| compound | symmetry | functional | remark | result | lab value |
|---|---|---|---|---|---|
| Ga4P3Bi | R3m | PET-OMAD-S (machine-learned potential) | - | shear modulus (Hill average) 28.85 GPa; Young's modulus (Hill average) 75.50 GPa; elastic constant C11 106.1 GPa; elastic constant C12 48.51 GPa; elastic constant C13 39.70 GPa; elastic constant C33 124.1 GPa | - |
| RbNa2CuO2 | I4/mmm | GGA-PBEsol | - | shear modulus (Hill average) 8.18 GPa; Young's modulus (Hill average) 23.01 GPa; elastic constant C11 72.33 GPa; elastic constant C12 21.15 GPa; elastic constant C13 33.60 GPa | - |
| tetragonal KAlO3 | P4mm, tetragonal | SevenNet-0 (machine-learned potential) | doubtful: the cell is unstable against strain in DFT | shear modulus (Hill average) 13.96 GPa; Young's modulus (Hill average) 38.67 GPa; elastic constant C11 113.6 GPa; elastic constant C12 80.88 GPa; elastic constant C13 29.71 GPa; elastic constant C33 57.86 GPa | - |
| rhombohedral K3Ag3Bi2 | R-3m, rhombohedral | GGA-PBEsol | - | shear modulus (Hill average) 10.64 GPa; Young's modulus (Hill average) 27.20 GPa; elastic constant C11 37.23 GPa; elastic constant C12 12.94 GPa; elastic constant C13 11.62 GPa | - |
| LuTaO4 | Cmc21 | SevenNet-l3i5 (machine-learned potential) | - | shear modulus (Hill average) 53.39 GPa; Young's modulus (Hill average) 138.6 GPa; Poisson's ratio (Hill average) 0.298; longitudinal speed of sound in a polycrystal 4.625 km/s; transverse speed of sound in a polycrystal 2.481 km/s; elastic Debye temperature 347.3 K | - |
| monoclinic ordered Mg0.5Hg0.5SnSe2 | P2/m, monoclinic | PET-OMAD-S (machine-learned potential) | - | shear modulus (Hill average) 20.74 GPa; Young's modulus (Hill average) 55.56 GPa; Poisson's ratio (Hill average) 0.339; longitudinal speed of sound in a polycrystal 3.551 km/s; transverse speed of sound in a polycrystal 1.752 km/s; elastic Debye temperature 203.3 K | - |
| monoclinic ordered Bi2Te0.5Se2.5 | Cm, monoclinic | GFN1-xTB (tight binding) | - | shear modulus (Hill average) 17.42 GPa; Young's modulus (Hill average) 46.62 GPa; highest zone-centre vibration of the computed cell 202.6 cm⁻¹; energy of mixing from Bi2Te3 and Bi2Se3 in the R-3m structure -2.656 meV/atom; Poisson's ratio (Hill average) 0.338 | - |
| LaNiAl | C2/m | MACE-MPA-0 (machine-learned potential) | - | shear modulus (Hill average) 24.92 GPa; Young's modulus (Hill average) 65.30 GPa; Poisson's ratio (Hill average) 0.310; longitudinal speed of sound in a polycrystal 3.922 km/s; transverse speed of sound in a polycrystal 2.058 km/s; elastic Debye temperature 247.9 K | LaNiAl (phase not stated): Debye temperature = 228 K (calorimetric, heat capacity) |